r2SCAN+U run on LiCoPaO4 [Imma] finished: largest spin moment within a sphere = 2.60 μB, best other order less best altermagnet = -2.0 meV per magnetic atom
r2SCAN+rVV10 run on Gd2Te3 (gadolinium(III) telluride) [Pnma, No. 62] finished: bulk over shear modulus = 1.87, longitudinal sound speed = 3.57 km/s, transverse sound speed = 1.99 km/s, mean sound speed = 2.22 km/s, Debye temperature = 211 K, minimum lattice thermal conductivity = 0.43 W/(m K)